Calculated properties

crystal  symmetry  system  method  remark  result
Cs2Mg2KTlTe4  Cm  -  mBJ  -  calculated band gap 2.66 eV
(11-20)-oriented Ti4C2PSe surface  P-6m2, #187  4.8 Å thick film  HSE06  -  work function 4.18 eV
(100)-oriented HgCdOSe surface  Pca2_1, #29  16.7 Å thick film  MACE-MPA-0 (machine-learned potential)  -  surface energy 0.30 J/m2
GeSiN2O  Pmm2, #25  point defect Si(Ge)^{0}, pure-element reservoirs, 40-atom supercell  PBEsol  doubtful: the cell isn't fully relaxed  formation energy -2.78 eV
ZnCoTi2  P4/mmm, #123  -  r2SCAN  -  lattice constant a 3.013 Å; lattice constant c 6.178 Å; density 6.516 g/cm³; mean distance to the nearest neighbour 2.601 Å; shortest distance between two atoms 2.569 Å
SnGe4Si9  R3m, #160  -  r²SCAN-L  -  density of states within about 0.4 eV of the Fermi level 0.069 states/eV per atom
hP16-tungsten triboride  P6_3/mmc, #194  point defect V(W)^{0} (site 2 of 2), 48-atom supercell, B-rich conditions  PBEsol  -  formation energy 4.01 eV
PdIn2  Fddd  (010) surface, 7.4 Å film  r²SCAN+SOC  -  work function 4.23 eV
CaC6  R-3m  -  r2SCAN  -  density of states within about 0.4 eV of the Fermi level 0.186 states/eV per atom
PtCoFe  Cmcm, #63  -  PBEsol+DMFT  -  largest lasting moment of a d shell in the paramagnet 2.596 μB; largest instantaneous moment of a d shell 2.811 μB
Bi2Au3KRb2  R-3m, #166  point defect Te(Bi), substituted fraction x = 1/8  r²SCAN+rVV10  doubtful  substitution energy -0.44 eV
Li2RaSnSe4  I-42m  (100) surface, 10.7 Å film  SCAN  -  calculated smallest direct gap 2.249 eV
AlGa5As4Sb2  P3m1, #156  point defect In(Ga) (site 1 of 5), substituted fraction x = 1/20  r2SCAN  -  calculated gap between filled and empty levels 0.020 eV
Y3Pd8Au  Cm  Ag substituting for Pd (site 4 of 4), 1 in 24  r2SCAN  doubtful: the cells may differ in a second way, such as a distortion that only some of them made, so their differences needn't come from the stated change  lattice constant a 9.239 Å; lattice constant b 5.366 Å
tribarium silicate (Ba3SiO5)  I4/mcm, #140  point defect Mo(Si), substituted fraction x = 1/4  r2SCAN  doubtful: differences from other cells or methods may come from unequal k-meshes, smearings or other settings  largest spin moment on one atom 0.964 μB
AuPd8Fe2  C2/m, #12  -  PBEsol  -  bulk modulus 194 GPa